Mg₂AlNbO₆ in R3
functional: MACE-MPA-0 (machine-learned potential)
bulk elastic modulus: 169 GPa

La2Ag2ZnHgGa4 in C222
functional: MACE-MPA-0 (machine-learned potential)
bulk elastic modulus: 71 GPa

In₂BC₂ in I4/mmm
functional: HSE06
bulk elastic modulus: 120 GPa

TaNiGe in P6̄m2
functional: PBEsol
bulk elastic modulus: 213 GPa

NaPbSb in F4̄3m
functional: MACE-MPA-0 (machine-learned potential)
bulk elastic modulus: 27 GPa

NiPt₂Pd in P4/mmm
functional: EAM (force field)
bulk elastic modulus: 236 GPa

SrAu₂CuSn in I4̄m2
functional: PBEsol
bulk elastic modulus: 77 GPa

Hf₃TaC₂N₂ in Cmmm
functional: PET-OMat-S (machine-learned potential)
bulk elastic modulus: 264 GPa

Ba₂Cd₃Ge in R3̄m
functional: PBEsol
bulk elastic modulus: 42 GPa

Zr₄N₂TeSe in P6̄m2
functional: MACE-MPA-0 (machine-learned potential)
bulk elastic modulus: 159 GPa

Ba₆SnS₈ in Fm3̄m
functional: PET-MAD-S 1.6 (machine-learned potential)
bulk elastic modulus: 42 GPa

ordered Rb₀.₈K₀.₂H in R3̄m
functional: PBEsol
bulk elastic modulus: 13 GPa

Ca2Mn2Rh2AsP3 in C2
functional: PBEsol
remark: doubtful: it relaxed to a cell whose proportions differ from the given one's by over 8%
bulk elastic modulus: 110 GPa

Fe₃AlNi₂ in P3m1
functional: PET-OMat-S (machine-learned potential)
bulk elastic modulus: 112 GPa

PtPd2Cu in Cmmm
functional: PBEsol
bulk elastic modulus: 218 GPa

RbCsS in F4̄3m
functional: r²SCAN
bulk elastic modulus: 16 GPa

ScSbSe in P4/nmm
functional: LDA
bulk elastic modulus: 67 GPa

SnSi in F-43m
functional: AFQMC
bulk elastic modulus: 73 GPa

Mg₂HgZn₂S₅ in R3m
functional: PBEsol
bulk elastic modulus: 65 GPa

CaGa₂O₄ in P2₁
functional: HSE06
bulk elastic modulus: 69 GPa

Pb₇SnSe₈ in P4/mmm
functional: PBEsol
bulk elastic modulus: 54 GPa

Mo2Sn3Sb in Fmm2
functional: PBEsol
bulk elastic modulus: 133 GPa

CaMgGa3 in I-4m2
functional: HSE12
bulk elastic modulus: 54 GPa

Co₃Ag₂Ni in C2/m
functional: PBEsol
bulk elastic modulus: 177 GPa

Ti₂TaAl₃ in P3̄m1
functional: PBEsol
bulk elastic modulus: 127 GPa

LiNbPtHg in F4̄3m
functional: LDA
bulk elastic modulus: 175 GPa

YScO2S in P4mm
functional: SevenNet-l3i5+D3(BJ) (machine-learned potential)
bulk elastic modulus: 103 GPa

Ba₂SrSb₂ in P3̄m1
functional: PBEsol
bulk elastic modulus: 29 GPa

MgCd2WN4 in I-42m
functional: PET-MAD-S 1.6 (machine-learned potential)
bulk elastic modulus: 120 GPa

Cd4MgSe2Te3 in Imm2
functional: PET-OMat-S (machine-learned potential)
bulk elastic modulus: 38 GPa

ZnIn₂SnO₆ in R3̄
functional: PET-OMat-S+D3(BJ) (machine-learned potential)
bulk elastic modulus: 133 GPa

HfRuPdGa in I4̄m2
functional: PBEsol
bulk elastic modulus: 197 GPa